Calculated properties

At the PBEsol level, RuSF (space group P3m1, no. 156) shows a net magnetization of 0.14 μ_B/atom.